The reaction C3H9OSi* + H* → C3H10OSi at a full inhibitor layer of (dimethylamino)trimethylsilane (bound by SiMe3(NMe2) + H* → SiC3H9* + C2H7N; 3.0 per nm²) on hydroxylated monoclinic ZrO2(-111) with 4.5 bridging OH nm⁻² (cell footprint 1.33 nm²) was studied in transition-state theory on HSE06-D3(BJ)//r2SCAN+rVV10 (remark: r2SCAN+rVV10 missed its lab check on layers' densities and losses), where its Arrhenius activation energy E_a,f of the forward step, T = 250 °C equals 0.49 eV, its log10(k_f/s⁻¹) at 250 °C equals 7.4, its Arrhenius-form activation energy for release of the gaseous product from the surface at 250 °C equals 1.54 eV and its log10 of the rate coefficient for desorption of the gaseous product in s⁻¹ at 250 °C equals 4.3.
The reaction C5H13O2Si* + H* → C3H8 + C2H6O2Si* at a full inhibitor layer of trimethoxy(propyl)silane (bound by Si(nPr)(OMe)3 + H* → SiC5H13O2* + CH4O; 2.8 per nm²) on amorphous SiO2 with 4.1 OH per nm² (1.45 nm² cell) was studied in transition-state theory on rev-vdW-DF2//r2SCAN+rVV10 (remark: r2SCAN+rVV10 missed its lab check on layers' densities and losses; a higher saddle may lie on the way; one patch of a glass that a learned potential made; the slab has a lower form), where its Arrhenius activation energy E_a,f of the forward step, T = 250 °C equals 2.44 eV, its log10(k_f/s⁻¹) at 250 °C equals -10.9 and its log10 of the backward rate constant (s⁻¹) at 250 °C equals -19.7.
The reaction CH3O3S* + H* → MeSO3H at a full inhibitor layer of methanesulfonic acid (bound by MeSO3H + NH2* → CH3SO3* + NH3; 3.4 per nm²) on amorphous Si3N4 with 4.3 NH2 and 4.3 NH per nm² (1.16 nm² cell) was studied in transition-state theory on ωB97M-V//r2SCAN+rVV10 (remark: r2SCAN+rVV10 missed its lab check on layers' densities and losses; a lower path may exist; its edge-sharing tetrahedra may be unusually reactive; one patch of a glass that a learned potential made; the slab has a lower form), where its Arrhenius activation energy E_a,f of the forward step, T = 250 °C equals 3.27 eV, its log10(k_f/s⁻¹) at 250 °C equals -17.9 and its log10 of the backward rate constant (s⁻¹) at 250 °C equals 12.1.
The reaction CHO2* → H* + CO2 at a full inhibitor layer of HCOOH (bound by HCOOH → CHO2* + ½ H2; 7.4 per nm²) on bare W(110) (1.48 nm² cell) was studied in transition-state theory on r2SCAN+rVV10 (remark: this method missed its lab check on layers' densities and losses; a higher saddle may lie on the way), where its Arrhenius activation energy E_a,f of the forward step, T = 250 °C equals 1.45 eV, its log10 of the forward pre-exponential factor (in s⁻¹) at 250 °C equals 13.8, its log10(k_f/s⁻¹) at 250 °C equals -0.2 and its log10 of the backward rate constant (s⁻¹) at 250 °C equals 2.2.